[MGGAC] tetragonal Tl2CdGeS4 (No. 121): m_e* = 0.41 m_0
[DFT (r2SCAN)] Cs2CuAuCl6 (I4/mmm): m_e* = 0.30 m_0
[HISS+SOC] rhombohedral HfTeHI (No. 160), ultrathin sheet, 1-layer: m_e* = 1.03 m_0
[DFT (r2SCAN)] monoclinic ordered LiHf1.5Zr0.5N3 (No. 8) (remark: doubtful): m_e* = 0.66 m_0
[DFT (r2SCAN)] Cu3AgHg2Si2S8 (P1): m_e* = 0.19 m_0
[r2SCAN+SOC] hexagonal KBaBi (No. 194) (remark: doubtful: the gap is so narrow that the bands may be inverted): m_e* = 0.10 m_0
[DFT (r2SCAN)] monoclinic LaBiO2Se (No. 11): m_e* = 0.83 m_0
[DFT (PBEsol)] monoclinic NaSbS2 (No. 12): m_e* = 0.23 m_0
[HLE17] cubic ZrRhAs (No. 216) (remark: doubtful): m_e* = 2.61 m_0
[DFT (r2SCAN)] monoclinic AgPb2ClBr4 (No. 12): m_e* = 0.41 m_0
[hybrid DFT (HSE06)] Zr2Pt2GaSb (I-42d): m_e* = 0.81 m_0
[DFT (LDA)] trigonal TlHgInBr6 (No. 149): m_e* = 0.47 m_0